With DFT-LDA, we obtain for CoGa2Al6 [Immm] a DOS near E_F (about ±0.2 eV) of 0.272 states/eV per atom.